At the r2SCAN level, an O atom (bonded to 1 In, 1 Ga and 2 Zn at 1.92 to 2.14 Å) in low-density a-InGaZnO$_4$ (ρ = 4.75 g/cm³) (defect-free, quenched sample 7) (remark: such values missed their lab check; a learned potential made the glass) shows a quadrupole coupling C_Q of ¹⁷O of -2.17 MHz and a field-gradient asymmetry η of 0.67.